Formula	Space group	Functional	Result
Ga₅Ni₂Pt₂Ru	P4mm, tetragonal	PET-OMat-S (machine-learned potential)	wavenumber of the lowest-lying optical phonon at the Brillouin zone centre (negative if imaginary) 37.39 1/cm
CdAg₂SiSe₄	Pmn2₁, orthorhombic	r2SCAN	cell volume per atom 25.7 Å^3/atom